{"formula": "(112̄0)-oriented BeS surface", "sg": "P6₃mc, #186", "case": "BeS termination above BeS, from the bulk band edges", "xc": "r2SCAN", "VBM depth below vacuum [eV]": 6.7}
{"formula": "(010)-oriented La₄O₄Se₂S surface", "sg": "Amm2, #38", "case": "2 Se (out of La₄O₄Se₂S) termination above La₄O₄Se₂ (out of La₄O₄Se₂S) and La₄O₄Se₂S, from the bulk band edges", "xc": "HSE06", "VBM depth below vacuum [eV]": 6.1}
{"formula": "(111̄)-oriented Mg₃PdO₂(BO₃)₂ surface", "sg": "C2/m, #12", "case": "O termination above 2 O, from the bulk band edges", "xc": "HSE06", "VBM depth below vacuum [eV]": 7.6}
{"formula": "(100)-oriented Mg₁₄CdZnO₁₆ surface", "sg": "Pmmm, #47", "case": "Mg₈O₈ termination above Mg₆CdZnO₈, from the bulk band edges", "xc": "HSE06", "VBM depth below vacuum [eV]": 4.8}
{"formula": "(111)-oriented vacancy-ordered double perovskite Cs₂TeCl₆ surface", "case": "CsCl₃ termination above Te, from the bulk band edges", "xc": "HSE06", "VBM depth below vacuum [eV]": 6.5}
{"formula": "(110)-oriented Mg₃ZnSe₄ surface", "sg": "P4̄3m, #215", "case": "Mg₂Se₂ termination above MgZnSe₂, from the bulk band edges", "xc": "HSE06", "VBM depth below vacuum [eV]": 6.6}
{"formula": "CaB₃O₅(OH)", "sg": "Pna2₁, #33", "case": "(010)-oriented surface, OH termination above O, from the bulk band edges", "xc": "r2SCAN", "VBM depth below vacuum [eV]": 7.3}
{"formula": "(010)-oriented orthorhombic Al₂Mo₃O₁₂ surface", "case": "4 O termination above Mo and 2 Mo, from the bulk band edges", "xc": "HSE06", "VBM depth below vacuum [eV]": 11.1}